NF3 adsorbed on 4H-SiC(0001), with one H on each top Si atom (coverage 1.02 per nm², intact) was studied in r2SCAN+rVV10, where its shortest nonbonded distance from adsorbate F to surface H equals 2.80 Å and its largest change in F-N bond length on adsorption equals 0.001 Å.
Within r2SCAN+rVV10, CF4/α-cristobalite SiO2(101), surface groups: 2.4 OSiMe3 nm⁻² + 2.4 OH nm⁻² (adsorbed without dissociation, 0.61/nm²) (remark: one of several forms of this termination) is found to have a shortest nonbonded distance from adsorbate F to surface H of 2.35 Å and a largest change in C-F bond length on adsorption of -0.006 Å.